Simulation summary

With r2SCAN+rVV10, we obtain for a Cl atom (bonded to Si, and to Ir of the surface) of intact adsorbed SiMe2Cl2 on clean Ir(111) surface (at a coverage of 0.98/nm²) (remark: at best metastable, as a reacted form is lower) a r(Cl-Si) of 2.12 Å, a r(Cl_ads–Ir_surf) of 2.62 Å and a height relative to the topmost heavy atom of the surface before adsorption of 2.6 Å.

With r2SCAN+rVV10, we obtain for a Cl atom (in Cl3Si; bonded to Si, and to Zn of the surface) of reacted SiCl4 (split into Cl3Si (on S and Zn) and Cl (on Zn)) on bare zinc-blende ZnS(110) (at a coverage of 0.82/nm²) (remark: other products may be lower) a r(Cl-Si) of 2.15 Å, a r(Cl_ads–Zn_surf) of 2.43 Å and a height relative to the topmost heavy atom of the surface before adsorption of 1.7 Å.